First-principles data

fcc indium | GGA-PBE | mass per unit volume: 6.925 g/cm³ | mean NN distance: 3.389 angstrom | lattice parameter a: 4.793 angstrom | average distance from the In site to its 12 nearest neighbors: 3.389 angstrom [measured: In (face-centred tetragonal, I4/mmm): density 7.3 g/cm³ (293.2 K)]
Pt2AuCuAl12 (space group P3m1), at 20 GPa | MACE-MPA-0 (machine-learned potential) | mean atomic volume: 14.3 Å³ per atom
perovskite AlTi₃N, +0.75% (001) biaxial strain | GGA-PBEsol | mass per unit volume: 4.452 g/cm³ | mean NN distance: 2.213 angstrom | shortest N–neighbor distance in the first coordination shell: 2.026 angstrom | distance from N to its farthest first-shell neighbor: 2.061 angstrom | out-of-plane strain normal to (001): -0.976 %
Sn₃In₃ZrBa (space group P4mm) | SevenNet-0 (machine-learned potential) (remark: doubtful: it relaxed to a cell whose proportions differ from the given one's by over 8%; without LO-TO splitting) | highest optical phonon frequency at Γ: 112 cm^-1